* hexagonal Co3Si in P63/mmc, double counting: fixed, kelvin: 600: PBEsol+DMFT at 600 K with a fixed double counting spectral weight on magnetic ions normalised to the total at the poorer edge of the DMFT energy gap, assigned 0 if there is no gap or a broad band sets it 0.0 %